rubidium silver tantalum sulfide Rb$_{2}$AgTaS$_{4}$ [Fddd, orthorhombic], (010) slab, 6.8 Å thin film | r²SCAN+SOC (remark: doubtful: it includes the strain energy of another functional's geometry) | surface energy σ: 0.19 J/m²
calcium zinc germanide CaZnGe [P-62m, hexagonal], (10-10) slab, 11.9 Å thin film | HISS | electronic density of states near the Fermi level (within about 0.2 eV): 0.140 states/eV per atom
HfS2Cl2 [C2/m] | r²SCAN+D3(BJ) (remark: doubtful) | conduction-band effective mass: 1.21 m_e
AlIn [Pmma] | HSE03 (remark: doubtful: it includes the strain energy of another functional's geometry) | mixing energy relative to Al and In in the P63/mmc structure: 167.3 meV/atom
intermetallic Cu$_{4}$In [C2/c, monoclinic], In-site Mg (MgIn), on 1 of 6 sublattice sites | r²SCAN | electronic density of states near the Fermi level (within about 0.4 eV): 0.283 states/eV per atom
chromium palladium arsenide CrPdAs [P-62m, hexagonal], (10-10) slab, 16.8 Å thin film | r²SCAN | workfunction: 4.67 eV
intermetallic LaCu$_{10}$In [Pmmm, orthorhombic], Cu-site Pt (PtCu) (site 3 of 5), on 1 of 20 sublattice sites | r²SCAN | electronic density of states near the Fermi level (within about 0.4 eV): 0.396 states/eV per atom
BiGaO3 [Pmc21], (010) surface, 17.6 Å film | HSE | computed E$_{gap}$: 2.50 eV
magnesium zinc oxide Mg$_{2}$ZnO$_{3}$ [Ama2, orthorhombic], (010) slab, 11.9 Å thin film | HISS | computed direct gap E$_{g}$,dir: 4.533 eV
Co$_{2}$HfCSi [Cmcm, orthorhombic], neutral C monovacancy (VC), 30-atom supercell, referenced to the pure elements | GGA-PBEsol | E$_{form}$: 0.59 eV
Y$_{2}$CI$_{2}$ [P-3m1, trigonal], isolated sheet, thickness of 2 layers | optB88-vdW | computed E$_{gap}$: 0.49 eV
ScSbSe$_{3}$ [P2$_{1}$/m, monoclinic] | r²SCAN+D3(BJ) | hole eff. mass (directional harmonic avg.): 0.580 m_e
zirconium nickel germanide Zr$_{2}$NiGe$_{2}$ [C2/m, monoclinic] | GGA-PBEsol (remark: without LO-TO splitting) | highest optical phonon frequency at Γ: 311 cm⁻¹
lutetium iron boride LuFe$_{4}$B [P6/mmm, hexagonal], B-site C (CB), on 1 of 6 sublattice sites | GGA-PBEsol | unit cell dimension a: 4.920 Å | c-axis lattice parameter: 6.865 Å | average distance from the dopant site to its 6 nearest neighbors: 1.992 Å | ΔV/V (per-atom volumes): -0.448 %
intermetallic Ba$_{8}$Pd$_{3}$Cu [R-3m, rhombohedral], Pd-site Li (LiPd), on 1 of 6 sublattice sites | GGA-PBEsol | electronic density of states near the Fermi level (within about 0.4 eV): 0.852 states/eV per atom
dichromium carbide [R-3m, rhombohedral], C-site P (PC), 8.33% P substitution | r²SCAN | unit cell dimension a: 2.827 Å | c-axis lattice parameter: 12.86 Å | average distance from the dopant site to its 6 nearest neighbors: 2.258 Å | ΔV/V (per-atom volumes): 2.405 %
SrCo$_{2}$GeP [I4mm, tetragonal], (100) slab, 7.5 Å thin film | r²SCAN | workfunction: 3.96 eV
intermetallic ScCoRhSn [Pmmm, orthorhombic] | HSE | electronic density of states near the Fermi level (within about 0.4 eV): 0.232 states/eV per atom | spin polarization ratio near the Fermi energy: 24.45 % | arithmetic mean of the Voigt and Reuss shear moduli: 66.82 GPa | Young's modulus E in the Hill approximation: 171.6 GPa | largest on-site spin moment: 1.659 Bohr magnetons | alloy formation enthalpy from the P4/mmm parent compounds ScCo$_{2}$Sn and ScRh$_{2}$Sn: -50.30 meV/atom
intermetallic Co$_{5}$Pd [P-3m1, trigonal] | GGA-PBEsol | electronic density of states near the Fermi level (within about 0.2 eV): 1.092 states/eV per atom | spin polarization ratio near the Fermi energy: -70.56 % | largest on-site spin moment: 1.777 Bohr magnetons
intermetallic ScZrRu$_{2}$ [Fm-3m, cubic] | OFR2 (remark: doubtful: the average over energy may be far from the value at the Fermi level itself, and can even change the other way) | electronic density of states near the Fermi level (within about 0.4 eV): 0.516 states/eV per atom
ordered BaGa$_{0.5}$Al$_{0.5}$ [R3m, rhombohedral] | BEEF-vdW | electronic density of states near the Fermi level (within about 0.4 eV): 0.902 states/eV per atom
Zn2SiO4 [I-42d], C substituting for O, 1 in 16 | r²SCAN+D4 | energy of substitution: 7.72 eV
intermetallic IrPt$_{3}$ [P4/nmm, tetragonal], (100) slab, 8.2 Å thin film | r²SCAN | workfunction: 5.31 eV
intermetallic La$_{2}$PtAuZn$_{4}$ [Amm2, orthorhombic], Pt-site Co (CoPt), on 1 of 4 sublattice sites | SevenNet-0 (machine-learned potential) | energy of substitution: 2.00 eV